Calculated properties

According to DFT-r2SCAN, TcBe8Al3 (space group P3m1) has an Im ε<sub>inter</sub> at ħω = 3 eV of 16 and an Im ε<sub>inter</sub> at ħω = 5 eV of 13.
At the DFT-r2SCAN level, Hf3PdPt2ZnIn2 (space group Amm2) shows an Im ε<sub>inter</sub> at ħω = 3 eV of 14 and an Im ε<sub>inter</sub> at ħω = 5 eV of 11.